First-principles data

Na₂Cd₃S₆ in No. 1 / r²SCAN+rVV10 / crystallographic density Dx: 3.76 g/cm3 / cohesive energy: 2.98 eV per atom
Cr₉Ga₂Si in No. 131 / r2SCAN meta-GGA / magnetic moment: 0.00 μ_B/atom
Y₂TaTe₅ in No. 2 / r²SCAN+rVV10 / average volume per atom: 32.2 Å^3/atom
Y₂BiNiO₆ in No. 2 / r²SCAN+U+rVV10 (remark: the magnetic order is undecided) / largest atom-resolved magnetic moment: 1.68 μ_B / magnetisation μ0M: 0.17 T / magnitude of the spin polarization at the Fermi level: 27 % / energy advantage of parallel spin alignment over the best alternative arrangement: 0.0 meV per magnetic atom
LiV₄TlC₄₂S₈ in No. 143 / r2SCAN meta-GGA / enthalpy of formation: -0.26 eV per atom
CrN (chromium mononitride) in No. 187, double counting: fixed, bands: pbesol, kelvin: 600 / PBEsol+DMFT at 600 K with a fixed double counting / smaller of the magnetic-ion shares of the valence and conduction band edge states in DMFT, taken as 0 when no gap exists or a wide band sets it: 0.00 %
CsK6NaGe4Si4 in Pbca / r2SCAN meta-GGA / crystallographic density Dx: 2.50 g/cm3 / ΔE vs. competing phases: 5 meV/atom / cohesive energy: 2.79 eV per atom
Al₃SiBC₄ in No. 160 / HSE06 hybrid DFT / calculated band gap: 2.27 eV
ErNi₂ScO₅ in No. 26 / r²SCAN+U / average volume per atom: 12.6 Å^3/atom
(1 0 0) GdNi₂O₄ surface in No. 227 / r2SCAN meta-GGA / work function: 4.71 eV
W3Co2Al in P4/mmm / r2SCAN meta-GGA / magnetic moment: 0.00 μ_B/atom
Y₃HfPt₄PbBi₃ in No. 23 / r2SCAN meta-GGA / shear modulus μ: 48 GPa / modulus of elasticity in tension: 125 GPa
Y₂PtO₅ in No. 71 / r2SCAN meta-GGA / largest atom-resolved magnetic moment: 0.59 μ_B / magnetisation μ0M: 0.00 T / magnitude of the spin polarization at the Fermi level: 0.00 % / energy advantage of parallel spin alignment over the best alternative arrangement: -22 meV per magnetic atom
Cr₃Ti₂S₆ in No. 148 / r2SCAN meta-GGA / enthalpy of formation: -1.22 eV per atom
Nb₄B in No. 59, compare: mixture / BEEF-vdW / E_f (BEEF-vdW): -0.314 eV per atom / standard deviation σ_BEEF of the formation energy E_f: 0.047 eV per atom / uncertainty in the energy above the competing-phase mixture: 7 meV/atom / fraction of ensemble samples in which its formation from the competing phases is energetically favourable: 0.00 %
B6C2F12 in R-3 / HSE06 hybrid DFT / calculated band gap: 8.31 eV
AuInO₂ in No. 166 / r2SCAN meta-GGA / bulk modulus B: 140 GPa
Hf₂TiNbGa₂ in No. 26 / r2SCAN meta-GGA / shear modulus μ: 59 GPa / modulus of elasticity in tension: 154 GPa
Y₂SbS₃ in No. 164 / r2SCAN meta-GGA / ion-clamped dielectric constant (r²SCAN): 6.97
HfTi₂Mn₈Zn in No. 8 / r2SCAN meta-GGA / magnetic moment: 0.00 μ_B/atom
(0 0 1) Mn₉FeZnAl₄B₁₀ surface in No. 38 / DFT (PBEsol) / E_surf: 2.52 J m-2
TlInSiF₆ in No. 156 / r²SCAN+rVV10 / calculated band gap: 4.33 eV
Ta₂NO₇ in No. 2 / r²SCAN+rVV10 / crystallographic density Dx: 6.52 g/cm3 / ΔE vs. competing phases: 64 meV/atom
Ti₂TaVN₆ in No. 73, no spin / r2SCAN meta-GGA / calculated smallest direct band-gap energy Eg,dir: 0.34 eV
Fr₂Nd₂MgCdPo₆ in No. 11 / HSE06 hybrid DFT (remark: 4f levels left out) / calculated smallest direct band-gap energy Eg,dir: 1.75 eV / calculated band gap in the presence of spin-orbit coupling: 1.06 eV
(1 2 1) HfFe₄Si₂ surface in No. 58 / r2SCAN meta-GGA / E_surf: 2.27 J m-2
La5Cu4GaAl15 in P1 / r2SCAN meta-GGA / enthalpy of formation: -0.52 eV per atom
WCo5Ir2B2 in C2/m / r2SCAN meta-GGA / crystallographic density Dx: 13.52 g/cm3 / ΔE vs. competing phases: 122 meV/atom / cohesive energy: 5.93 eV per atom / DOS(EF): 0.65 per eV per atom
VCu₂Zn in No. 51 / r2SCAN meta-GGA / crystallographic density Dx: 7.92 g/cm3 / ΔE vs. competing phases: 87 meV/atom / cohesive energy: 3.46 eV per atom / DOS(EF): 0.42 per eV per atom
Nb₄VSe₈ in No. 194 / r²SCAN+rVV10 (remark: the magnetic order is undecided) / magnetic moment: 0.00 μ_B/atom
BeCdSn₂As₄ in No. 121 / r²SCAN+rVV10 / average volume per atom: 24.7 Å^3/atom
ordered AuGa₁.₅Al₀.₅ in No. 123 / r2SCAN meta-GGA / crystallographic density Dx: 9.37 g/cm3 / ΔE vs. competing phases: 1 meV/atom / cohesive energy: 3.43 eV per atom / DOS(EF): 0.27 per eV per atom